Simulation summary

Formula & System & Theory & Remark & Reaction energy (each species adsorbed separately) [eV] \\
\hline
the reaction Ru(cymene)(chd)* + O* → Ru(cymene)* + cyclo[CH(O)CH2CH2CHCHCH]* on Ru(10-15) & chd: 1,3-cyclohexadiene, cymene: p-cymene & r2SCAN+rVV10//rev-vdW-DF2 & this method puts whole depositions too far uphill & 0.50 \\
surface reaction CH$_3$OH(ad) → CH$_3$O(ad) + H(ad) on ethylbenzene-modified Mo(110) (1.7 molecules nm⁻²) & 1.75 nm² cell, PhEt: ethylbenzene & r2SCAN+rVV10//rev-vdW-DF2 & not checked against measurements; the search may have missed a lower arrangement of the layer & -1.72 \\